Crystal	Space group	Functional	E_form [eV/atom]
CsK2P	F-43m	r2SCAN+rVV10	-0.27
ZnCN2	I-42d	r2SCANh	0.22
CaCu4Au	F-43m	r2SCAN	-0.21
Cs3Au3As2	R-3m	r2SCAN+rVV10	-0.59
K2CuNbS4	Fddd	r2SCAN+rVV10	-1.23
RbVF3	R-3m	r2SCAN+U	-3.03
BiMnF8	Cmmm	r2SCAN+U	-2.25
Cs2Li4Mo3O12	P1	r2SCAN	-2.29
LiLuO2	P2/m	PBE0	-2.96
NaRhGe	Pnma	r2SCAN	-0.42
LiCuO2	Imm2	r2SCAN+rVV10	-1.24
Cd3SnAs2Te2	Pmc21	PBEsol	-0.21